DFT results

HSE gives N substituting for C in Nb4ZnAlC2 in P-6m2 (1 in 8) a density of electronic states g(E) within roughly 0.4 eV on either side of the Fermi level of 0.361 states/eV per atom.

GGA-PBEsol predicts that a (100) slab of NiNbAs (about 9 Å thick, with P for the outermost As) has an average nearest-neighbour interatomic distance of 2.381 Å, a vertical height h between the lowest and highest atoms of 8.539 Å and a distance from a substituted site to the nearest host atom in the film of 2.160 Å.

N12 predicts that Ag substituting for Mo (11-fold site) in MoAl4 in Cm (1 in 6) has an energy of substitution of 1.58 eV.

GGA-PBEsol gives substitutional Mg on the In site (Mg_In) in InPd2Hf in P4/mmm, tetragonal (under +1.6% of biaxial strain in the (001) plane (on the ordered crystal's own axes), 1 in 8) a density of electronic states g(E) within roughly 0.4 eV on either side of the Fermi level of 0.556 states/eV per atom.

r²SCAN predicts that substitutional Pb on the Y site (Pb_Y) (site 1 of 2) in YLa3O6 in R-3, rhombohedral (1 in 4) has an a-axis length of 10.19 Å, a lattice constant c of 11.76 Å, a doped-site bond distance d_avg, averaged over the 6 nearest neighbours of 2.350 Å and a change in cell volume per atom of 0.710 %.

GGA-PBEsol predicts that a (110) slab of Zn3FeSc4 in P4/mmm, tetragonal (11.3 Å film) has a work function φ of 3.84 eV.

GGA-PBEsol predicts that the (110) surface of HfZr3CN3 in P4mm (4.6 Å film) has a surface formation energy of 1.76 J m⁻².

AM05 predicts that AlAgY in P-6m2, hexagonal has a density of electronic states g(E) within roughly 0.4 eV on either side of the Fermi level of 0.632 states/eV per atom.

GGA-PBEsol gives a (100) slab of AuRb3I2 in I4/mmm, tetragonal (7.6 Å film) an ionization potential (IP) of 4.77 eV.

HISS gives a (110) slab of ordered Hf0.5Zr0.5Ga in I41md, tetragonal (4.1 Å film) (remark: doubtful: it includes the strain energy of another functional's geometry) a surface formation energy of 1.90 J m⁻².

HSE gives substitutional Cu on the Zn site (Cu_Zn) (site 2 of 2) in BiZn2ScO6 in R3, rhombohedral (1 in 8) a theoretical occupied-unoccupied gap of 2.205 eV, a net magnetic moment of the simulation cell (spin only) of 1 μB and a maximum spin magnetic moment on a single atom of 0.792 μB.

HSE06+D3 gives a two-dimensional crystal of Sn3ZrSe8 in P2/m, monoclinic (2 layers) an ionization potential (IP) of 6.64 eV.